First-principles data

DFT-PBEsol gives BaCoPtP2 (I-4m2) a net spin moment of 0.18 μ_B/atom.
MACE-MPA-0 (machine-learned potential) gives YNi3Cu2 (P6/mmm) (+1.5% isotropic strain within the (0001) plane) (remark: without LO-TO splitting) a maximum zone-center phonon frequency (no LO-TO splitting) of 277 1/cm.